Computed values

WC gives Br1 N3 Pb1 in Pnma a reciprocal of the direction-averaged inverse hole effective mass of 0.783 m0.
HSE06 gives Ge1 Se12 Si3 Sn2 in P1 a calculated density of 4.316 g cm⁻³, an average nearest-neighbor distance of 2.317 angstrom, a cell length a of 6.227 angstrom, a b of 9.604 angstrom, a cell length c of 9.615 angstrom and an average nearest-neighbor distance around Ge (CN = 4) of 2.369 angstrom.
SG4 predicts that TaGaOBr2Cl2 in P1 (remark: doubtful: it includes the strain energy of another functional's geometry) has an energy relative to the composition-weighted average of TaGaOCl₄ and TaGaOBr₄ in their C2 forms of 1.462 meV/atom.
r²SCAN-L gives a Cl substitutional on Se (site 2 of 4) in 6R-TaSe₂ (substitution level 1/16) a DOS within ~0.4 eV of EF of 0.459 states/eV per atom.
vdW-DF3-opt1 gives the (100) surface of In3GaAlSb5 in Imm2 (9.0 Å film) (remark: doubtful: it includes the strain energy of another functional's geometry) a surface energy γ of 0.54 J/m².
r2SCAN gives the (112̄0) surface plane of Lu1 O2 Rb1 in P6₃/mmc (6.8-Å-thick slab) a conduction band minimum below the vacuum level of 0.82 eV.
optB88-vdW predicts that the (1 0 0) surface plane of Ge3 La1 Ru1 in I4mm (8.8-Å-thick slab) has a workfunction of 4.07 eV.
r²SCAN+rVV10 gives Fe2AlGe in Fm-3m a DOS within ~0.4 eV of EF of 0.761 states/eV per atom, a spin polarization near EF of -26.44 % and a largest local spin magnetic moment μ_spin of 0.160 Bohr magnetons.
LDA gives Cu3 Ir4 Ni3 Pt4 in P1 (remark: doubtful: it includes the strain energy of another functional's geometry) an energy relative to the composition-weighted average of Ir₂Pt₂Cu₃ and Ir₂Pt₂Ni₃ in their C2/m forms of 1.538 meV/atom.
PBEsol gives RuIrCo4 in Amm2 a K0 of 272 GPa.
PBEsol predicts that a Ni substitutional on Rh (next to 4 Rh, 8 Ti and 2 V) in Rh5 Ti6 V1 in C2/m (substitution level 1/15) has a DOS within ~0.4 eV of EF of 0.908 states/eV per atom.
r²SCAN+SOC predicts that Al4 Ir1 Rh1 in C2/m (remark: doubtful: it includes the strain energy of another functional's geometry) has a formation energy per atom of -0.82 eV per atom.